[vdW-DF2] Sr2IrGaO6 (space group C2/m), neutral vacant Sr site, 30-atom cell: density of states within about 0.4 eV of the Fermi energy = 0.566 states/eV per atom, near-EF spin polarization = -2.79 %, total spin magnetic moment of the cell = 2.976 μB, highest spin moment of any atom = 0.626 μB
[rev-vdW-DF2] (001)-oriented PbTe2 surface (space group Pnnm), 11.8 Å film: VBM depth below vacuum = 4.48 eV
[HISS] (10-10)-oriented Co2AuCuSn4 surface (space group P-3m1), 3.5 Å film (remark: doubtful): magnetic moment = 0.48 μB/atom
[r2SCAN+SOC] (101)-oriented BaScP surface (space group P4/nmm), 7.8 Å film (remark: doubtful: it includes the strain energy of another functional's geometry): surface formation energy = 0.89 J m-2
[optB86b-vdW] ScHfSb (space group P4/nmm), W atom occupying a Sc lattice site, 1 in 8: density of states within about 0.4 eV of the Fermi energy = 0.802 states/eV per atom
[HSE06] ZrIr2Cu (space group P4/mmm), Au atom occupying an Ir lattice site, 6.25% Au: density of states within about 0.4 eV of the Fermi energy = 0.461 states/eV per atom
[M08-HX] As2SSe2 (space group C2/m): computed widest band gap in the vicinity of the Fermi level = 2.839 eV, computed highest occupied to lowest unoccupied eigenvalue gap = 2.839 eV [measured: As2SSe2 (amorphous): optical gap 1.94 eV]
[DD-r2SCANH] Zr2TiGeO8 (space group C222), vanadium atom occupying a Ti lattice site, 1 in 4: computed highest occupied to lowest unoccupied eigenvalue gap = 4.304 eV, total spin magnetic moment of the cell = 1 μB, highest spin moment of any atom = 0.841 μB
[PBEsol] Zr6VTe2 (space group P-62m), Br atom occupying a Te lattice site, 16.7% Br: density of states within about 0.4 eV of the Fermi energy = 0.899 states/eV per atom
[HSE06] Rb2SnSb2 (space group C2/c), Te atom occupying a Sb lattice site, 1 in 12: computed widest band gap in the vicinity of the Fermi level = 0.632 eV, computed highest occupied to lowest unoccupied eigenvalue gap = 0.338 eV, total spin magnetic moment of the cell = 1 μB, highest spin moment of any atom = 0.095 μB
[HSE06] RbAgO2 (space group C2/c), (100) surface, 9.8 Å film: computed lowest direct bandgap = 2.386 eV
[HSE06] (100)-oriented CuSbSe surface (space group Pmn21), 3.8 Å film: computed electronic band gap = 0.75 eV